Simulation summary

LAK on r²SCAN geometries gives an O atom (bonded to 2 Ga and 1 Zn; 2.88 Å from the defect) at interstitial H (charge -1; as a hydroxyl; nearest metals Ga at 2.6 Å, Zn at 2.6 Å, Ga at 2.7 Å, Zn at 2.7 Å and In at 3.0 Å) in amorphous InGaZnO4 cooled from the melt at 270 K/ps (remark: such values missed their lab check; a learned potential made the glass; it may ionize in a larger cell; metals trap two of the electrons, and in HSE06 such forms are almost never as stable as charge +1; includes a lasting rearrangement of the glass) a quadrupole coupling C_Q of ¹⁷O of 5.24 MHz.